{"compound": "RbBaBeF5", "space_group": "P3m1, No. 156", "method": "r2SCAN meta-GGA", "net magnetic moment μ [μB per atom]": 0.00}
{"compound": "SrAl2As2", "space_group": "R-3m", "method": "evGW0", "theoretical band-gap energy [eV]": 1.00}
{"compound": "TiO(SeO4)", "space_group": "C2/c, No. 15", "method": "r2SCAN+rVV10", "cell volume per atom [Å³ per atom]": 12.8}
{"compound": "Sc2(CN2)3 (scandium carbodiimide)", "space_group": "C2/m, No. 12", "method": "r2SCAN meta-GGA", "cell volume per atom [Å³ per atom]": 13.5}